Computed values

r2SCAN+rVV10 run on bare Si(100), with buckled dimers (p(2×2)), surface Si atom (bonded to 3 Si, and to O of the adsorbate; 0.4 Å below the adsorbate-free surface's top heavy atom) beside reacted CF3COOH (split into C2F3O2 (on Si) and H (on Si)), coverage 0.85 per nm² (remark: other products may be lower) finished: Si-Si bond length (min) = 2.32 angstrom, max. Si-Si bond distance = 2.42 angstrom, d(Si–O_ads) = 1.73 angstrom
r2SCAN+rVV10 run on bare (001) surface of C54-TiSi₂, surface Si atom (bonded to 2 Si and 4 Ti, and to B of the adsorbate; 0.1 Å above the adsorbate-free surface's top heavy atom) beside reacted B2H6 (rearranged), coverage 0.64 × 10¹⁴ cm⁻² (remark: the thin slab distorts; the surface is metastable, as it has a lower form; other products may be lower) finished: Si-Si bond length (min) = 2.55 angstrom, max. Si-Si bond distance = 2.56 angstrom, minimum Si–Ti bond length = 2.66 angstrom, maximum Si–Ti bond length = 2.87 angstrom, d(Si–B_ads) = 2.05 angstrom